DFT results

We ran r2SCAN+rVV10 on the reaction O-Sb(OEt)2* + H2O + H2O → O-Sb(OH)(OEt)* + EtOH + H2O (co-reactant's ligand exchange; following O-H* + Sb(OEt)3 → O-Sb(OEt)2* + EtOH; the grafted Sb is bonded to one O of the surface) on low-cristobalite SiO$_2$(101) with 4.9 single silanol groups per square nanometre (lateral cell area of 1.63 nm²) (remark: not checked against measurements) and found that its joint adsorption energy of the two molecules in the pre-reaction state, bound if negative is -1.38 eV, its energy change on going from the separated reactants to the separated products is 0.25 eV, its reaction energy at the most stable site found, from separated reactants to separated products is 0.10 eV, its energy change from separated reactants to products still adsorbed on the surface is -0.72 eV and its total E$_{des}$ of the two product gases is 0.97 eV.